Simulation summary

optB88-vdW//rev-vdW-DF2 run on reaction CH3OH* → CH3* + OH* on Ru(10-15) precovered with 1.2 dmbd per nm², 1.69 nm² cell, dmbd: 2,3-dimethylbutadiene (remark: the same calculation in rev-vdW-DF2 missed its lab check on clean surfaces' barriers; the clean surface was searched harder than the layer; the clean surface's cell may differ in width) finished: E_TS(covered) − E_TS(clean), both relative to the gas phase = 0.15 eV
optB88-vdW//rev-vdW-DF2 run on formation of N(CH3)2* and SiH3* from SiH3N(CH3)2* on the Si-terminated (10-12) face of NbSi2 precoated with silicon at 13.7 at./nm², surface cell area 1.53 nm² (remark: the same calculation in rev-vdW-DF2 missed its lab check on clean surfaces' barriers; the layer has a lower arrangement that the search missed; the surface itself rearranges; it binds differently on the clean surface) finished: E_TS(covered) − E_TS(clean), both relative to the gas phase = 0.74 eV
r2SCAN+rVV10//rev-vdW-DF2 run on Si3H8* ⟶ SiH3SiHSiH3* + H* on a 8.8 nm⁻² Cl-precovered, Si-terminated RhSi(011) surface (MnP type, b < a < c), surface cell area 1.58 nm² (remark: the same calculation in rev-vdW-DF2 missed its lab check on clean surfaces' barriers; the barrier may be far too high, as the path may not begin at the reactant's lowest pose; the layer rearranges into a higher form than its reference, and a lower one may exist; the barrier may be too low, as DFT didn't follow the whole path; the clean surface was searched harder than the layer) finished: E_TS(covered) − E_TS(clean), both relative to the gas phase = 0.19 eV
r2SCAN+rVV10//rev-vdW-DF2 run on the reaction SiH2Cl2* → SiHCl2* + H* on Co/Si-terminated CoSi(100) precovered with 1.9 (Cp) per nm², 1.56 nm² cell (remark: the same calculation in rev-vdW-DF2 missed its lab check on clean surfaces' barriers; the slab's lower magnetic state isn't used; the clean surface's value is doubtful; the clean surface's cell may differ in width) finished: E_TS(covered) − E_TS(clean), both relative to the gas phase = -0.24 eV